amorphous In-Zn oxide (In:Zn = 1:2), Zn atom (bonded to 4 O; 3.57 Å from the defect) at interstitial H (charge -1; as H on metal; nearest metals In at 1.8 Å, Zn at 1.9 Å, Zn at 2.1 Å, In at 2.9 Å and In at 2.9 Å); HSE06 on r2SCAN geometries (remark: such values missed their lab check; a learned potential made the glass; usually not the lowest form at this charge); ⁶⁷Zn quadrupolar coupling constant C_Q -15.2 MHz
amorphous oxide of Ga and Zn in the atomic ratio 1:5, Zn atom (bonded to 4 O; 3.79 Å from the defect) at an O vacancy (charge +2; the missing O was bonded to 4 Zn; nearest metals Zn at 2.1 Å, Zn at 2.4 Å, Zn at 2.5 Å, Zn at 2.5 Å and Zn at 3.0 Å); r²SCAN (remark: such values missed their lab check; a learned potential made the glass); ⁶⁷Zn quadrupolar coupling constant C_Q -30.1 MHz; quadrupole asymmetry parameter η 0.43
amorphous oxide of In and Zn in the atomic ratio 1:5, Zn atom (bonded to 4 O; 3.21 Å from the defect) at interstitial H (charge -1; as a hydroxyl; nearest metals Zn at 2.5 Å, Zn at 2.5 Å, Zn at 2.6 Å, Zn at 2.7 Å and In at 2.9 Å); HSE06 on r2SCAN geometries (remark: such values missed their lab check; a learned potential made the glass; it may ionize in a larger cell; metals trap two of the electrons, and in HSE06 such forms are almost never as stable as charge +1; includes a lasting rearrangement of the glass); ⁶⁷Zn quadrupolar coupling constant C_Q 7.8 MHz
amorphous oxide of Ga and Zn in the atomic ratio 5:1, Zn atom (bonded to 5 O at 1.91 to 2.23 Å), pristine, quenched model 7; r2SCAN with semicore states (remark: such values missed their lab check; a learned potential made the glass); ⁶⁷Zn quadrupolar coupling constant C_Q 37.6 MHz
amorphous InGaZnO_x (In/Ga/Zn molar ratio 5/1/6), Zn atom (bonded to 4 O; 2.65 Å from the defect) at an O vacancy with one H 2.1 Å away (charge -1; as H on metal; the missing O was bonded to 2 In and 2 Zn; the metals nearest to the vacant site are In at 1.4 Å, Zn at 2.2 Å, Zn at 2.6 Å, Zn at 2.7 Å and In at 2.7 Å); r²SCAN (remark: such values missed their lab check; a learned potential made the glass; the structure isn't a minimum in HSE06; it may ionize in a larger cell; metals trap two of the electrons, and in HSE06 such forms are almost never as stable as charge +1); ⁶⁷Zn quadrupolar coupling constant C_Q 20.8 MHz; quadrupole asymmetry parameter η 0.48
amorphous InGaZnO_x (In/Ga/Zn molar ratio 10/1/1), Zn atom (bonded to 5 O; to 4 O without the defect; 3.89 Å from the defect) at an O vacancy holding two H (charge 0; as two H on metals; the missing O was bonded to 3 In and 1 Ga; nearest metals Ga at 1.8 Å, In at 2.3 Å, In at 2.4 Å, In at 2.5 Å and In at 3.6 Å); LAK on r2SCAN geometries (remark: such values missed their lab check; a learned potential made the glass; includes a lasting rearrangement of the glass); ⁶⁷Zn quadrupolar coupling constant C_Q 18.4 MHz
amorphous oxide of In and Zn in the atomic ratio 1:3, Zn atom (bonded to 3 O; to 4 O without the defect; 1.85 Å from the defect) at an O vacancy (charge 0; the missing O was bonded to 1 In and 3 Zn; nearest metals In at 1.7 Å, Zn at 1.8 Å, Zn at 2.1 Å, Zn at 2.5 Å and In at 3.3 Å); r²SCAN (remark: such values missed their lab check; a learned potential made the glass; it may ionize in a larger cell); ⁶⁷Zn quadrupolar coupling constant C_Q 17.5 MHz; quadrupole asymmetry parameter η 0.74
amorphous InGaZnO_x (In/Ga/Zn molar ratio 3/1/1), Zn atom (neighbours O at 1.90, 1.92 and 2.04 Å; H at 1.76 Å; nearest metal In at 3.03 Å; 1.71 Å from the defect) at an O vacancy holding one H (charge +1; as H on metal; the missing O was bonded to 2 In and 2 Zn; nearest metals Zn at 1.7 Å, Zn at 1.8 Å, In at 2.5 Å, In at 2.7 Å and Zn at 3.6 Å); LAK on r2SCAN geometries (remark: such values missed their lab check; a learned potential made the glass); ⁶⁷Zn quadrupolar coupling constant C_Q -22.7 MHz; quadrupole asymmetry parameter η 0.80
amorphous oxide of In and Zn in the atomic ratio 1:1, Zn atom (bonded to 4 O; 3.15 Å from the defect) at interstitial H (charge -1; as H on metal; nearest metals In at 1.8 Å, Zn at 2.6 Å, In at 3.1 Å, Zn at 3.1 Å and Zn at 3.1 Å); HSE06 on r2SCAN geometries (remark: such values missed their lab check; a learned potential made the glass; usually not the lowest form at this charge); ⁶⁷Zn quadrupolar coupling constant C_Q 22.6 MHz
amorphous InGaZnO_x (In/Ga/Zn molar ratio 2/1/3), Zn atom (bonded to 5 O; 3.38 Å from the defect) at an O vacancy holding one H (charge +1; as H on metal; the missing O was bonded to 1 In and 2 Zn; nearest metals Zn at 1.8 Å, In at 2.0 Å, Zn at 2.6 Å, Zn at 3.4 Å and Zn at 3.4 Å); r²SCAN (remark: such values missed their lab check; a learned potential made the glass); ⁶⁷Zn quadrupolar coupling constant C_Q 7.1 MHz; quadrupole asymmetry parameter η 0.61
amorphous oxide of Ga and Zn in the atomic ratio 1:2, Zn atom (with a share of the trapped electrons; neighbours O at 1.99, 1.99 and 2.02 Å; nearest metal Zn at 2.43 Å; 1.76 Å from the defect) at an O vacancy holding one H (charge -1; as H on metal; the missing O was bonded to 4 Zn; nearest metals Zn at 1.8 Å, Zn at 1.8 Å, Zn at 2.0 Å, Zn at 2.2 Å and Ga at 3.1 Å); LAK on r2SCAN geometries (remark: such values missed their lab check; a learned potential made the glass; it may ionize in a larger cell; metals trap two of the electrons, and in HSE06 such forms are almost never as stable as charge +1); ⁶⁷Zn quadrupolar coupling constant C_Q 12.4 MHz; quadrupole asymmetry parameter η 0.22
a-InGaZnO₄ (cooling rate 270 K/ps), Zn atom (neighbours O at 1.90, 2.00 and 2.04 Å; H at 1.66 Å; nearest metal Ga at 2.80 Å; 1.66 Å from the defect) at an O vacancy with one H 3.5 Å away (charge -1; as H on metal; the missing O was bonded to 1 In and 3 Zn; the metals nearest to the vacant site are In at 1.6 Å, In at 1.8 Å, Zn at 2.0 Å, Zn at 3.6 Å and In at 3.9 Å); HSE06 on r2SCAN geometries (remark: such values missed their lab check; a learned potential made the glass; metals trap two of the electrons, and in HSE06 such forms are almost never as stable as charge +1; includes a lasting rearrangement of the glass); ⁶⁷Zn quadrupolar coupling constant C_Q -22.1 MHz; quadrupole asymmetry parameter η 0.43
amorphous Ga-Zn oxide (Ga:Zn = 1:1), Zn atom (bonded to 4 O at 1.88 to 2.05 Å), defect-free, quenched sample 3; r2SCAN with semicore states (remark: such values missed their lab check; a learned potential made the glass); ⁶⁷Zn quadrupolar coupling constant C_Q 17.1 MHz
amorphous In-Ga-Zn oxide (In:Ga:Zn = 2:1:2), Zn atom (bonded to 4 O at 1.95 to 2.00 Å), defect-free, quenched sample 7; r2SCAN with semicore states (remark: such values missed their lab check; a learned potential made the glass; the sign means little, as η is near 1); ⁶⁷Zn quadrupolar coupling constant C_Q 13.1 MHz
amorphous In-Ga-Zn oxide (In:Ga:Zn = 1:4:1), Zn atom (bonded to 4 O; 2.09 Å from the defect) at an O vacancy (charge +2; the missing O was bonded to 2 Ga and 1 Zn; nearest metals Ga at 1.9 Å, Zn at 2.1 Å, Ga at 2.6 Å, Ga at 3.4 Å and Ga at 3.4 Å); r²SCAN (remark: such values missed their lab check; a learned potential made the glass; includes a lasting rearrangement of the glass); ⁶⁷Zn quadrupolar coupling constant C_Q -25.6 MHz; quadrupole asymmetry parameter η 0.68
amorphous InGaZnO_x (In/Ga/Zn molar ratio 1/3/6), Zn atom (with a share of the trapped electrons; neighbours O at 1.96, 2.02 and 2.03 Å; nearest metal Zn at 2.51 Å; 2.81 Å from the defect) at interstitial H (charge -1; as a hydroxyl; nearest metals Zn at 2.3 Å, Zn at 2.3 Å, Zn at 2.6 Å, Zn at 2.7 Å and In at 2.8 Å); r²SCAN (remark: such values missed their lab check; a learned potential made the glass; metals trap two of the electrons, and in HSE06 such forms are almost never as stable as charge +1); ⁶⁷Zn quadrupolar coupling constant C_Q -8.3 MHz; quadrupole asymmetry parameter η 0.80